DFT results

| formula | method | remark | result |
|---|---|---|---|
| AlInN$_2$(100) [Pmc2$_1$] [wurtzite (11-20)]/CaBr$_2$(110) [Pnnm] interface | r²SCAN+rVV10 | - | work of separation 0.752 J/m²; shortest distance across 2.41 Å; interface dipole -0.239 eV |
| RbHoSe$_2$(0001) [R-3m]/Ge(110) [Fd-3m] stack | r²SCAN+rVV10 with HSE06 band edges | 4f levels left out | valence offset (film less substrate) -0.141 eV; conduction offset (film less substrate) 1.75 eV |